Computed values

[r2SCAN+rVV10] Co adatom on Al(110) (remark: the adatom is metastable, as it's lower once it enters or rearranges the surface): closest Al separation at the energetically most favourable adsorption site = 2.21 Å, adatom height at the lowest-energy site, relative to the outermost atom of the clean surface = 0.45 Å, adatom local spin magnetic moment, magnitude, by Hirshfeld analysis at the energetically most favorable site = 0.00 μB